{"formula": "the transition state of the gas-phase oxidative addition Rh(EtCp)(CO) + CH3CH2I → Rh(C2H5)(EtCp)I(CO)", "case": "singlet path", "xc": "ωB97X-D3(BJ)", "modulus of the imaginary frequency ω‡ [1/cm]": 410, "Hirshfeld charge of the first reactant fragment [e]": -0.04}
{"formula": "C", "sg": "Fd-3m", "case": "Be on C's site, charge 0, spin 1, about Cs symmetry, nucleus: C with 4 C at 1.50 to 1.55 Å, 1.5 Å from the atom with the most spin, mean of 2 alike, the lower in isotropic coupling's size of 2 such", "xc": "DD-PBE0 on HSE06 geometries", "¹³C Fermi contact term a [MHz]": -3.63, "axial component b of the carbon-13 hyperfine tensor (A∥ = a + 2b) [MHz]": 1.67, "spin-up minus spin-down electron count in the atom's Voronoi cell [electrons]": 0.017}
{"formula": "amorphous mixed oxide of indium, gallium and zinc in the atomic proportions 1:4:1", "case": "O atom (bonded to 1 In and 2 Ga; 3.22 Å from the defect) at an O vacancy (charge 0; the missing O was bonded to 3 In and 1 Ga; nearest metals Ga at 1.6 Å, In at 1.8 Å, In at 2.6 Å, In at 2.7 Å and Ga at 3.2 Å)", "xc": "r²SCAN", "remark": "such values missed their lab check; a learned potential made the glass", "electric quadrupole coupling constant C_Q of the O-17 nucleus [MHz]": 3.80, "asymmetry η_Q of the quadrupole coupling tensor": 0.63}
{"formula": "hydroxylated monoclinic ZrO2(001), with 7.5 bridging OH per nm²", "case": "Hf atom (in C4H13HfN2O; bonded to 2 N and O, and to 3 O of the surface) of the adsorbed product of the step O-Hf(NMe2)3* + H2O → O-Hf(NMe2)2(OH)* + HNMe2 (earlier: Hf(NMe2)4 binds at O-H and loses NMe2 as HNMe2), coverage 0.93 per nm²", "xc": "r2SCAN ΔSCF on r2SCAN+rVV10 geometries", "remark": "its lab check passed, but had no case like this; its calibration, in a metal, may not carry over; the product may have lower forms; less sure for a transition metal in a compound", "E_B(Hf 4f7/2) (adsorbate-free surface E_vac = 0, calibrated to one experimental line) [eV]": 20.66}